Computed values

crystal  symmetry  method  remark  energy of mixing ΔE_mix (reference states: MgHg3SeTe3 and MgHg3STe3, both in space group R3m) [meV/atom]
Mg2Hg6SeSTe6  Pm  PBEsol+D3  doubtful: it includes the strain energy of another functional's geometry  -1.162